Simulation summary

| Compound | System | Functional | Remark | O-vacancy filling reaction energy vs. ½F2 (q_empty = 0, q_filled = +1, E_F at CBM, favorable below zero) [eV] | O-vacancy filling reaction energy vs. ½F2 (q_empty = +2, q_filled = +1, E_F at CBM, favorable below zero) [eV] |
|---|---|---|---|---|---|
| F on O's site in amorphous InGaZnO4 | at an O site originally bonded to Zn at 1.92 Å, Zn at 1.95 Å, In at 2.09 Å, Zn at 2.22 Å | r2SCAN meta-GGA | a learned potential made the glass; not checked against measurements; one site in one model | -4.79 | -4.69 |